Calculated properties

At the HISS level, the point defect Vac<sub>Si</sub> in α-quartz O<sub>2</sub>Si in P3<sub>2</sub>21, No. 154 (net spin 1 μB at charge -1 and 0 μB at charge -2, in a metastable form at charge -2) (remark: one charge is never the lowest (negative U); this method missed its lab check) shows a trap level E<sub>t</sub> − E<sub>v</sub> (2-/-) of 5.07 eV and a trap depth E<sub>c</sub> − E<sub>t</sub> (2-/-) of 3.90 eV. At the PBEsol on HSE06 geometries level, the point defect Co<sub>i</sub> in m-HfO<sub>2</sub> (charge 0, spin 1/2, about C1 symmetry, nucleus: Hf with 7 O at 2.06 to 2.28 Å and 1 Co at 2.71 Å, 2.71 Å from the atom with the most spin) shows a net unpaired spin inside the atomic Voronoi polyhedron of -0.030 electrons. At the r²SCAN level, an O atom (bonded to 3 In and 1 Ga; 3.99 Å from the defect) at an O vacancy holding one H (charge +1; as H on metal; the missing O was bonded to 3 In and 1 Ga; nearest metals Ga at 1.9 Å, In at 2.2 Å, In at 2.4 Å, In at 2.5 Å and Ga at 3.4 Å) in In-Ga-Zn oxide (amorphous, 2:1:2 metal atomic ratio) (remark: not checked against measurements; a learned potential made the glass; without the cell's charged background, about 0.2 eV higher per unit of positive charge; with the core hole its sign may differ) shows an initial-state O 1s core-level binding energy shift relative to the O average in the defect-free film of 0.34 eV and an initial-state contribution to the O 1s binding energy shift, referenced to the same atom with no defect present of 0.03 eV. At the r2SCAN-D4//PBE0-D3(BJ) level, the gas-phase reaction [GaMe2(SMe)]2 → 2 GaMe2(SMe) (remark: not checked against measurements) shows a ΔH_298K of dissociation of 140.9 kJ mol⁻¹.